Relaxed structures from a DFT study of these cases:
- tetrakis(dimethylamido)hafnium adsorbed on a full inhibitor layer of butanoic acid (bound by nPrCOOH + OH* → C4H7O2* + H2O; 5.0 per nm²) on amorphous HfO2 with 6.7 OH per nm²
- the reaction [C4H7O2]* + Hf(NMe2)4 → NMe2* + [C4H7O2]Hf(NMe2)3* (Hf(NMe2)4 = tetrakis(dimethylamido)hafnium) at a full inhibitor layer of butanoic acid (bound by nPrCOOH + OH* → C4H7O2* + H2O; 5.0 per nm²) on amorphous HfO2 with 6.7 OH per nm²
- the reaction Hf(NMe2)4 → HfC8H24N4(H)* (in which the surface's O-H bond parts, with what it took from the surface in brackets; Hf(NMe2)4 = tetrakis(dimethylamido)hafnium) at a full inhibitor layer of butanoic acid (bound by nPrCOOH + OH* → C4H7O2* + H2O; 5.0 per nm²) on amorphous HfO2 with 6.7 OH per nm²
- the reaction O-H* + Hf(NMe2)4 → O-Hf(NMe2)3* + HNMe2 (Hf(NMe2)4 = tetrakis(dimethylamido)hafnium) at a full inhibitor layer of butanoic acid (bound by nPrCOOH + OH* → C4H7O2* + H2O; 5.0 per nm²) on amorphous HfO2 with 6.7 OH per nm²
- tetrakis(dimethylamido)hafnium adsorbed on a full inhibitor layer of butanoic acid (bound by nPrCOOH + OH* → C4H7O2* + H2O; 5.0 per nm²), less one molecule per cell, on amorphous HfO2 with 6.7 OH per nm²
- the reaction Hf(NMe2)4 → HfC8H24N4(H)* (in which the surface's O-H bond parts, with what it took from the surface in brackets; Hf(NMe2)4 = tetrakis(dimethylamido)hafnium) at a full inhibitor layer of butanoic acid (bound by nPrCOOH + OH* → C4H7O2* + H2O; 5.0 per nm²), less one molecule per cell, on amorphous HfO2 with 6.7 OH per nm²
- the reaction O-H* + Hf(NMe2)4 → O-Hf(NMe2)3* + HNMe2 (Hf(NMe2)4 = tetrakis(dimethylamido)hafnium) at a full inhibitor layer of butanoic acid (bound by nPrCOOH + OH* → C4H7O2* + H2O; 5.0 per nm²), less one molecule per cell, on amorphous HfO2 with 6.7 OH per nm²
- the reaction [C4H7O2]* + Hf(NMe2)4 → NMe2* + [C4H7O2]Hf(NMe2)3* (Hf(NMe2)4 = tetrakis(dimethylamido)hafnium) at a full inhibitor layer of butanoic acid (bound by nPrCOOH + OH* → C4H7O2* + H2O; 5.0 per nm²), less one molecule per cell, on amorphous HfO2 with 6.7 OH per nm²

They can include metastable forms and reference structures, such as a clean host or a free molecule. Learned potentials proposed many of the starting structures, and made any amorphous part.

A slab (C26H61Hf29N3O68), relaxed in r2SCAN+rVV10 with the first 49 atoms held:
187
Lattice="11.0452 0 0 -0.3012 10.8186 0 0 0 32.5" pbc="T T F"
H 3.936 6.808 6
O 4.147 7.473 6.655
H 0.503 1.544 7.021
H 2.618 3.776 7.005
O 1.034 0.885 7.479
O 1.971 3.436 7.627
H 6.892 8.544 7.691
O 1.544 9.102 7.869
O 9.528 8.735 8.066
Hf 3.057 7.979 8.209
H 4.377 10.627 8.22
O 2.018 6.307 8.3
O 4.565 9.685 8.312
O 6.901 8.257 8.61
Hf -0.088 9.996 8.559
O 10.165 4.413 8.75
Hf 2.333 1.742 8.914
O 4.261 1.958 8.916
Hf 1.026 4.792 8.981
H 6.879 6.044 8.958
O 9.872 0.572 9.287
O 6.962 5.309 9.578
O 7.571 2.533 9.751
Hf 8.725 8.243 9.782
O 1.72 0.124 9.932
Hf 5.617 9.168 10.042
O 1.548 3.061 10.13
Hf 8.717 4.309 10.109
O 3.958 7.954 10.117
Hf 5.618 2.347 10.356
O 9.403 6.454 10.389
O 10.53 9.066 10.431
O 5.564 0.263 10.567
Hf 8.797 1.012 10.78
O 7.66 9.826 10.836
O 0.983 5.385 10.872
O 5.046 4.194 10.951
O 6.887 7.56 10.973
O 9.74 2.813 11.216
Hf 6.206 5.764 11.69
O 1.466 8.172 11.661
Hf 0.733 10.249 11.7
Hf -0.152 6.857 11.828
Hf 0.517 3.438 11.92
O 7.726 4.499 11.956
O 4.279 2.079 12.061
O 6.846 1.814 12.203
Hf 3.387 7.977 12.179
O 5.192 9.052 12.168
O 10.04 0.168 12.197
O 1.047 1.506 12.384
O 4.149 6.133 12.39
O 10.268 5.018 12.584
O 2.845 10.204 12.562
Hf 5.255 0.343 12.676
O 9.35 8.118 12.723
Hf 4.053 3.947 12.789
Hf 7.339 8.673 12.801
O 2.072 4.07 13.221
O 6.753 6.84 13.498
Hf 7.488 3.187 13.574
O 5.799 4.326 13.562
O 6.655 10.435 13.611
O 0.459 9.878 13.726
O 0.353 6.894 13.85
Hf 10.732 1.025 13.959
O 8.829 1.671 14.158
O 10.957 3.11 14.211
O 2.924 8.173 14.266
Hf 10.265 5.134 14.549
O 4.337 0.458 14.591
Hf 2.306 10.201 14.587
Hf 10.039 8.568 14.703
O 6.51 1.939 14.906
O 3.807 3.153 14.932
O 8.307 4.618 14.872
O 7.895 8.703 14.889
O 1.564 1.178 15.121
Hf 1.797 3.224 15.121
Hf 7.93 0.167 15.301
O 9.619 10.507 15.321
Hf 7.379 6.567 15.445
O 9.419 6.757 15.431
Hf 1.75 7.019 15.464
O 0.961 5.07 15.646
H 5.025 8.058 15.88
Hf 4.922 1.845 15.97
O 0.596 8.449 16.01
O 5.64 7.533 16.405
O 6.157 5.154 16.493
H 6.417 4.237 16.643
O 2.849 9.84 16.628
O 5.789 10.738 16.596
O 3.093 6.607 16.82
O 8.332 1.645 16.897
H 10.022 3.547 16.936
O 2.027 3.196 17.244
O 7.637 9.93 17.399
O 3.684 0.988 17.506
C 7.665 2.503 17.502
O 6.38 2.589 17.467
O 8.06 7.002 17.506
C 6.451 10.239 17.6
C 2.806 10.675 17.571
Hf 4.699 6.074 17.716
H 0.129 10.179 17.663
O 4.023 3.994 17.778
H 0.859 1.018 18.044
C 9.889 3.616 18.023
H 10.055 5.771 18.034
C 2.889 3.502 18.108
H 7.907 4.483 18.203
C 8.401 3.516 18.333
H 10.412 2.745 18.428
H 0.518 4.941 18.41
C 0.832 0.002 18.45
C 10.483 4.91 18.552
C 7.578 7.106 18.658
C 1.971 10.365 18.766
H 1.986 9.288 18.949
H 4.78 10.334 18.941
O 6.415 6.709 18.981
C 5.852 10.148 18.968
H 6.006 9.134 19.347
H 9.972 0.216 19.424
H 8.242 3.247 19.385
H 8.507 8.813 19.368
C 2.57 3.227 19.542
O 3.923 6.285 19.542
H 2.656 0.079 19.64
H 6.62 1.35 19.563
H 1.718 2.544 19.571
H 10.272 5.02 19.62
H 9.454 7.377 19.591
C 8.439 7.77 19.701
C 10.698 10.77 19.686
H 7.928 0.199 19.812
H 4.182 1.834 19.843
C 6.846 0.335 19.901
H 2.237 4.176 19.981
H 10.686 9.768 20.12
C 3.747 2.698 20.354
H 4.528 3.459 20.378
H 6.567 4.513 20.417
H 0.3 0.644 20.46
H 1.318 6.332 20.485
C 7.951 7.684 21.137
H 6.899 7.978 21.183
H 2.586 8.674 21.232
C 6.412 0.169 21.344
H 5.347 0.376 21.456
C 6.621 4.306 21.488
H 0.448 5.15 21.478
C 1.121 6.022 21.516
Hf 4.168 6.277 21.455
H 7.98 6.644 21.474
H 6.456 3.227 21.636
H 6.28 9.968 21.687
H 2.61 1.502 21.766
C 3.317 2.337 21.768
H 7.653 4.519 21.813
H 8.73 9.606 21.777
H 6.957 0.851 22.002
H 0.564 6.832 22.013
H 3.392 10.033 22.017
H 9.829 8.261 22.066
C 8.776 8.555 22.074
C 3.141 8.968 22.131
H 2.831 3.19 22.243
N 5.66 5.106 22.209
N 2.351 5.707 22.21
N 4.321 8.146 22.303
H 4.171 2.05 22.385
H 2.447 8.888 22.985
H 8.418 8.484 23.103
C 5.02 8.474 23.525
H 1.409 4.427 23.605
C 5.803 4.944 23.641
C 2.077 5.303 23.571
H 5.937 7.886 23.614
H 5.305 9.536 23.563
H 5.618 3.907 23.962
H 6.815 5.217 23.976
H 2.994 5.026 24.095
H 1.585 6.102 24.147
H 5.104 5.588 24.183
H 4.406 8.285 24.423

A slab (C28H68Hf29N4O68), relaxed in r2SCAN+rVV10 with the first 49 atoms held:
197
Lattice="11.0452 0 0 -0.3012 10.8186 0 0 0 32.5" pbc="T T F"
H 3.936 6.808 6
O 4.147 7.473 6.655
H 0.503 1.544 7.021
H 2.618 3.776 7.005
O 1.034 0.885 7.479
O 1.971 3.436 7.627
H 6.892 8.544 7.691
O 1.544 9.102 7.869
O 9.528 8.735 8.066
Hf 3.057 7.979 8.209
H 4.377 10.627 8.22
O 2.018 6.307 8.3
O 4.565 9.685 8.312
O 6.901 8.257 8.61
Hf -0.088 9.996 8.559
O 10.165 4.413 8.75
Hf 2.333 1.742 8.914
O 4.261 1.958 8.916
Hf 1.026 4.792 8.981
H 6.879 6.044 8.958
O 9.872 0.572 9.287
O 6.962 5.309 9.578
O 7.571 2.533 9.751
Hf 8.725 8.243 9.782
O 1.72 0.124 9.932
Hf 5.617 9.168 10.042
O 1.548 3.061 10.13
Hf 8.717 4.309 10.109
O 3.958 7.954 10.117
Hf 5.618 2.347 10.356
O 9.403 6.454 10.389
O 10.53 9.066 10.431
O 5.564 0.263 10.567
Hf 8.797 1.012 10.78
O 7.66 9.826 10.836
O 0.983 5.385 10.872
O 5.046 4.194 10.951
O 6.887 7.56 10.973
O 9.74 2.813 11.216
Hf 6.206 5.764 11.69
O 1.466 8.172 11.661
Hf 0.733 10.249 11.7
Hf -0.152 6.857 11.828
Hf 0.517 3.438 11.92
O 7.726 4.499 11.956
O 4.279 2.079 12.061
O 6.846 1.814 12.203
Hf 3.387 7.977 12.179
O 5.192 9.052 12.168
O 9.975 0.199 12.237
O 1.003 1.509 12.364
O 4.183 6.123 12.363
O 2.76 10.17 12.544
O 10.294 5.034 12.589
Hf 5.261 0.33 12.668
Hf 4.042 3.957 12.801
O 9.379 8.118 12.761
Hf 7.369 8.687 12.776
O 2.079 4.017 13.221
O 6.795 6.829 13.461
Hf 7.485 3.132 13.59
O 5.781 4.248 13.636
O 6.716 10.441 13.577
O 0.397 9.918 13.691
O 0.353 6.897 13.905
Hf 10.753 1.077 13.983
O -0.068 3.166 14.245
O 8.828 1.712 14.268
O 2.969 8.141 14.255
O 4.381 0.169 14.499
Hf 10.26 5.166 14.572
Hf 2.197 10.084 14.629
Hf 10.091 8.588 14.719
O 8.317 4.695 14.779
O 6.442 1.836 14.933
O 7.913 8.704 14.889
O 3.812 2.854 15.036
O 1.532 1.238 15.097
Hf 1.849 3.34 15.172
H 5.862 4.6 15.185
Hf 7.936 0.146 15.307
O 3.306 5.4 15.277
Hf 7.419 6.6 15.384
O 9.628 10.518 15.363
Hf 1.846 6.909 15.47
O 9.466 6.819 15.595
H 5.136 8.279 15.628
O 0.791 5.081 15.844
O 0.86 8.694 15.834
Hf 4.834 1.473 15.972
O 6.086 5.041 16.054
O 5.539 7.517 16.059
O 5.786 10.472 16.543
O 2.995 10.58 16.607
Hf 4.375 5.925 16.83
O 8.175 1.533 17.025
H 0.543 0.073 17.212
O 2.853 7.148 17.211
O 1.959 3.142 17.359
O 6.135 2.304 17.545
H 8.008 4.317 17.537
O 7.591 9.701 17.484
C 7.402 2.357 17.578
O 7.66 6.665 17.619
C 6.377 9.913 17.552
C 3.099 0.188 17.79
H 10.068 2.941 18.036
H 10.455 8.826 18.15
O 3.78 1.161 18.178
O 3.615 4.406 18.163
C 8.016 3.528 18.295
C 2.654 3.595 18.298
H 1.871 9.235 18.264
C 0.35 10.754 18.29
H 1.046 6.252 18.624
O 5.692 6.253 18.626
C 6.921 6.554 18.622
H 4.529 9.545 18.557
H 9.354 10.102 18.611
C 1.778 10.279 18.598
H 0.476 0.913 18.747
C 9.423 3.325 18.832
C 5.59 9.62 18.798
C 10.369 9.736 18.753
H 7.322 3.851 19.076
H 9.83 4.305 19.109
H 3.178 7.056 19.214
H 5.902 8.651 19.181
H 5.899 0.858 19.443
H 10.64 6.889 19.431
C 0.593 6.484 19.593
H 9.174 1.374 19.738
H 1.905 2.146 19.652
C 2.32 3.152 19.707
H 2.01 10.384 19.666
H 1.344 8.347 19.754
H 10.49 9.466 19.811
H 8.019 7.829 19.883
C 5.855 10.698 19.853
C 9.461 2.387 20.033
H 8.448 6.134 20.007
C 7.595 6.821 19.961
H 1.507 3.799 20.062
H 6.93 10.712 20.069
H 0.53 5.582 20.2
H 4.305 2.593 20.251
C 2.87 7.116 20.26
N 1.427 7.491 20.306
H 10.461 2.337 20.473
C 3.502 3.212 20.66
H 3.891 4.23 20.681
H 5.978 4.691 20.694
H 3.005 6.146 20.742
H 8.764 2.716 20.813
H 3.46 7.874 20.78
H 3.992 10.476 20.931
H 5.751 7.167 20.983
C 5.069 10.456 21.133
H 0.171 0.262 21.191
C 6.702 6.664 21.184
C 6.435 5.207 21.538
H 5.311 9.483 21.574
H 8.753 9.918 21.641
H 7.365 4.685 21.783
H 9.636 6.655 21.809
H 5.577 0.408 21.88
H 1.342 10.456 21.936
H 9.917 4.928 22.023
H 7.153 7.179 22.04
H 2.807 1.714 22.068
C 3.137 2.757 22.065
C 0.268 10.632 22.108
H 5.764 5.114 22.397
Hf 0.905 7.893 22.445
N 10.629 9.389 22.443
H 2.322 3.36 22.478
C 9.903 5.891 22.552
C 9.201 9.572 22.583
H 3.989 2.833 22.746
H 0.493 0.551 22.919
H 8.721 8.636 22.87
H 3.169 6.392 23.111
H 4.482 7.57 23.134
N 0.141 6.19 23.167
H 9.091 5.865 23.291
H 8.974 10.321 23.353
N 2.552 8.382 23.486
C 3.524 7.306 23.604
H 3.931 9.966 23.715
H 0.548 4.209 23.759
H 2.246 10.372 24.081
C 0.51 5.224 24.176
C 2.999 9.587 24.154
H 1.49 5.458 24.594
H 3.717 7.053 24.656
H 10.828 5.214 24.999
H 3.185 9.397 25.22

A slab (C28H68Hf29N4O68), relaxed in r2SCAN+rVV10 with the first 49 atoms held:
197
Lattice="11.0452 0 0 -0.3012 10.8186 0 0 0 32.5" pbc="T T F"
H 3.936 6.808 6
O 4.147 7.473 6.655
H 0.503 1.544 7.021
H 2.618 3.776 7.005
O 1.034 0.885 7.479
O 1.971 3.436 7.627
H 6.892 8.544 7.691
O 1.544 9.102 7.869
O 9.528 8.735 8.066
Hf 3.057 7.979 8.209
H 4.377 10.627 8.22
O 2.018 6.307 8.3
O 4.565 9.685 8.312
O 6.901 8.257 8.61
Hf -0.088 9.996 8.559
O 10.165 4.413 8.75
Hf 2.333 1.742 8.914
O 4.261 1.958 8.916
Hf 1.026 4.792 8.981
H 6.879 6.044 8.958
O 9.872 0.572 9.287
O 6.962 5.309 9.578
O 7.571 2.533 9.751
Hf 8.725 8.243 9.782
O 1.72 0.124 9.932
Hf 5.617 9.168 10.042
O 1.548 3.061 10.13
Hf 8.717 4.309 10.109
O 3.958 7.954 10.117
Hf 5.618 2.347 10.356
O 9.403 6.454 10.389
O 10.53 9.066 10.431
O 5.564 0.263 10.567
Hf 8.797 1.012 10.78
O 7.66 9.826 10.836
O 0.983 5.385 10.872
O 5.046 4.194 10.951
O 6.887 7.56 10.973
O 9.74 2.813 11.216
Hf 6.206 5.764 11.69
O 1.466 8.172 11.661
Hf 0.733 10.249 11.7
Hf -0.152 6.857 11.828
Hf 0.517 3.438 11.92
O 7.726 4.499 11.956
O 4.279 2.079 12.061
O 6.846 1.814 12.203
Hf 3.387 7.977 12.179
O 5.192 9.052 12.168
O 9.977 0.199 12.238
O 1.004 1.51 12.365
O 4.184 6.122 12.365
O 2.761 10.171 12.545
O 10.295 5.033 12.589
Hf 5.259 0.329 12.668
Hf 4.042 3.956 12.798
O 9.377 8.119 12.76
Hf 7.368 8.687 12.775
O 2.079 4.018 13.222
O 6.795 6.827 13.46
Hf 7.484 3.13 13.59
O 5.779 4.245 13.638
O 6.716 10.442 13.577
O 0.398 9.918 13.692
O 0.352 6.897 13.903
Hf 10.755 1.078 13.984
O -0.066 3.166 14.25
O 8.829 1.712 14.267
O 2.968 8.139 14.254
O 4.382 0.168 14.501
Hf 10.259 5.165 14.572
Hf 2.196 10.087 14.631
Hf 10.09 8.588 14.718
O 8.315 4.695 14.779
O 6.444 1.836 14.935
O 7.912 8.705 14.889
O 3.812 2.851 15.039
O 1.535 1.237 15.097
Hf 1.851 3.348 15.174
H 5.86 4.602 15.178
Hf 7.938 0.145 15.306
O 3.298 5.39 15.283
Hf 7.417 6.599 15.383
O 9.629 10.517 15.364
Hf 1.843 6.911 15.468
O 9.463 6.819 15.592
H 5.135 8.283 15.638
O 0.787 5.084 15.847
O 0.856 8.692 15.834
Hf 4.835 1.472 15.972
O 6.083 5.042 16.05
O 5.537 7.515 16.057
O 5.788 10.469 16.544
O 2.993 10.57 16.611
Hf 4.374 5.924 16.83
O 8.178 1.531 17.024
H 0.546 0.05 17.208
O 2.859 7.157 17.203
O 1.959 3.147 17.361
O 6.14 2.305 17.547
H 8.02 4.316 17.527
O 7.593 9.699 17.488
C 7.407 2.358 17.576
O 7.659 6.663 17.616
C 6.379 9.912 17.554
C 3.099 0.188 17.79
H 10.078 2.943 18.026
O 3.783 1.163 18.171
O 3.609 4.415 18.175
H 10.462 8.816 18.172
C 8.025 3.529 18.288
C 2.652 3.597 18.303
H 1.879 9.237 18.287
C 0.35 10.749 18.288
H 1.063 6.29 18.611
O 5.692 6.252 18.626
C 6.921 6.551 18.62
H 4.53 9.55 18.561
H 9.356 10.094 18.612
C 1.779 10.285 18.607
H 0.471 0.915 18.728
C 9.433 3.323 18.824
C 5.592 9.623 18.801
C 10.371 9.733 18.763
H 7.334 3.858 19.069
H 9.841 4.301 19.107
H 3.189 7.133 19.192
H 5.903 8.653 19.185
H 5.904 0.861 19.442
H 10.654 6.876 19.455
H 1.908 2.137 19.647
C 0.618 6.489 19.591
H 9.175 1.369 19.716
C 2.318 3.145 19.709
H 2.006 10.405 19.674
H 1.331 8.364 19.784
H 10.49 9.48 19.826
H 8.019 7.827 19.882
C 5.862 10.703 19.853
C 9.469 2.377 20.019
H 8.453 6.132 19.999
C 7.598 6.816 19.958
H 1.501 3.784 20.068
H 6.938 10.717 20.063
H 0.584 5.573 20.178
C 2.892 7.157 20.244
H 4.302 2.586 20.253
N 1.441 7.499 20.315
H 10.47 2.318 20.456
C 3.498 3.203 20.663
H 3.887 4.222 20.689
H 5.98 4.685 20.681
H 3.054 6.175 20.691
H 8.776 2.705 20.803
H 3.47 7.911 20.782
H 4.005 10.482 20.945
H 5.759 7.159 20.989
C 5.084 10.463 21.139
H 0.174 0.248 21.247
C 6.709 6.652 21.183
C 6.442 5.193 21.527
H 5.33 9.492 21.582
H 8.768 9.874 21.7
H 7.373 4.668 21.762
H 9.661 6.624 21.79
H 5.597 0.419 21.882
H 9.947 4.895 21.985
H 7.165 7.161 22.041
H 1.358 10.438 21.963
H 2.786 1.706 22.063
C 3.132 2.743 22.066
C 0.286 10.607 22.152
H 5.776 5.093 22.389
H 2.326 3.355 22.487
C 9.924 5.852 22.526
Hf 0.928 7.856 22.458
N 10.658 9.355 22.476
C 9.23 9.52 22.632
H 3.987 2.802 22.745
H 8.765 8.573 22.909
H 0.519 0.513 22.974
H 3.168 6.341 23.086
H 4.494 7.505 23.105
N 0.155 6.148 23.157
H 9.105 5.814 23.257
H 9.001 10.254 23.416
N 2.579 8.333 23.497
C 3.541 7.246 23.587
H 3.973 9.904 23.719
H 0.552 4.164 23.75
H 2.296 10.318 24.115
C 0.513 5.179 24.167
C 3.045 9.527 24.169
H 1.49 5.41 24.594
H 3.748 6.975 24.631
H 10.825 5.17 24.985
H 3.247 9.327 25.231

A slab (C20H44Hf28O68), relaxed in r2SCAN+rVV10 with the first 49 atoms held:
160
Lattice="11.0452 0 0 -0.3012 10.8186 0 0 0 30" pbc="T T F"
H 3.936 6.808 6
O 4.147 7.473 6.655
H 0.503 1.544 7.021
H 2.618 3.776 7.005
O 1.034 0.885 7.479
O 1.971 3.436 7.627
H 6.892 8.544 7.691
O 1.544 9.102 7.87
O 9.528 8.735 8.066
Hf 3.057 7.979 8.209
H 4.377 10.627 8.22
O 2.018 6.307 8.3
O 4.565 9.685 8.312
O 6.901 8.257 8.61
Hf -0.088 9.996 8.559
O 10.165 4.413 8.75
Hf 2.333 1.742 8.914
O 4.261 1.958 8.916
Hf 1.026 4.792 8.981
H 6.879 6.044 8.958
O 9.872 0.572 9.287
O 6.962 5.309 9.578
O 7.571 2.533 9.751
Hf 8.725 8.243 9.782
O 1.72 0.124 9.932
Hf 5.617 9.168 10.042
O 1.548 3.061 10.13
Hf 8.717 4.309 10.109
O 3.958 7.954 10.117
Hf 5.618 2.347 10.356
O 9.403 6.454 10.389
O 10.53 9.066 10.431
O 5.564 0.263 10.567
Hf 8.797 1.012 10.78
O 7.66 9.826 10.836
O 0.983 5.385 10.872
O 5.046 4.194 10.951
O 6.887 7.56 10.973
O 9.74 2.813 11.216
Hf 6.206 5.764 11.69
O 1.466 8.172 11.661
Hf 0.733 10.249 11.7
Hf -0.152 6.857 11.828
Hf 0.517 3.438 11.92
O 7.726 4.499 11.956
O 4.279 2.079 12.061
O 6.846 1.814 12.203
Hf 3.387 7.977 12.179
O 5.192 9.052 12.168
O 10.013 0.193 12.222
O 1.032 1.513 12.375
O 4.179 6.129 12.371
O 10.276 5.022 12.577
O 2.8 10.182 12.58
Hf 5.208 0.317 12.69
Hf 4.038 3.948 12.806
O 9.377 8.127 12.753
Hf 7.356 8.699 12.774
O 2.071 4.072 13.222
O 6.809 6.841 13.45
Hf 7.508 3.142 13.56
O 5.794 4.29 13.612
O 6.668 10.441 13.601
O 0.425 9.916 13.702
O 0.354 6.87 13.866
Hf 10.779 1.07 13.985
O 8.855 1.709 14.206
O -0.047 3.15 14.238
O 2.935 8.125 14.241
O 4.34 0.2 14.624
Hf 10.225 5.137 14.556
Hf 10.077 8.6 14.709
Hf 2.198 10.07 14.692
O 8.296 4.685 14.793
O 6.481 1.888 14.883
O 3.829 2.929 14.905
O 7.912 8.722 14.891
O 1.579 1.222 15.146
H 5.845 4.687 15.084
Hf 1.858 3.348 15.173
Hf 7.95 0.178 15.301
O 9.636 10.526 15.341
O 3.264 5.436 15.394
Hf 7.428 6.646 15.384
Hf 1.776 6.872 15.374
O 9.467 6.814 15.543
O 0.765 5.076 15.802
H 5.266 8.482 15.782
O 0.804 8.606 15.816
Hf 4.89 1.619 15.934
O 6.043 5.105 15.992
O 5.527 7.581 15.999
O 5.805 10.563 16.548
Hf 4.449 5.994 16.842
O 8.185 1.646 16.913
O 2.749 10.033 16.857
H 9.821 3.576 17.048
O 2.843 7.292 17.209
O 1.988 3.269 17.337
H 2.769 8.243 17.395
O 6.165 2.388 17.527
C 7.439 2.448 17.526
O 7.657 9.895 17.483
O 7.641 6.801 17.568
C 6.451 10.14 17.603
C 2.857 0.178 17.662
O 3.637 1.173 17.687
H 0.868 0.6 17.944
H 7.62 4.471 17.942
C 9.605 3.628 18.12
O 3.733 4.441 18.063
H 0.78 8.949 18.18
C 8.095 3.556 18.3
C 2.673 3.768 18.261
H 9.734 5.782 18.287
H 0.227 4.959 18.449
H 10.075 2.735 18.546
C 1.659 0.157 18.565
O 5.697 6.414 18.6
C 6.914 6.77 18.596
C 10.215 4.894 18.702
H 4.712 10.42 18.768
C 5.713 10.02 18.901
C 0.928 9.595 19.048
H 5.611 8.956 19.14
H 1.833 0.843 19.396
H 7.806 3.462 19.354
H -0.05 9.694 19.528
H 2.909 8.848 19.579
H 6.899 0.97 19.736
H 1.247 3.179 19.721
C 2.265 3.569 19.692
H 10.119 4.921 19.793
H 7.894 8.209 19.754
C 7.553 7.177 19.895
H 8.474 6.594 19.991
C 1.921 8.984 20.03
C 6.415 10.756 20.044
H 2.932 2.794 20.091
H 1.829 5.642 20.052
H 7.394 10.308 20.226
H 1.587 8.003 20.372
C 2.406 4.842 20.526
H 3.449 5.165 20.51
H 2.05 9.621 20.91
H 5.738 7.561 20.981
H 4.911 0.431 21.13
C 6.683 7.03 21.131
H 6.41 5.978 21.256
C 5.566 10.75 21.307
H 5.349 9.731 21.638
H 0.878 4.332 21.98
C 1.928 4.634 21.955
H 6.369 0.449 22.126
H 7.647 8.602 22.273
C 7.387 7.545 22.379
H 2.508 3.855 22.455
H 2.025 5.55 22.54
H 8.315 6.997 22.562
H 6.76 7.444 23.265
